An Y–Y defect pair (Y(Al)–Y(Al)) in wurtzite aluminium nitride (charge -1, spin 1/2, about Cs symmetry, nucleus: Al with 4 N at 1.79 to 1.92 Å, 3.28 Å from the atom with the most spin) was studied in r²SCAN on HSE06 geometries (remark: the isotropic part lacks core polarization), where its isotropic ²⁷Al hyperfine coupling a equals 11.6 MHz and its axial ²⁷Al hyperfine coupling b (A∥ = a + 2b) equals 0.47 MHz.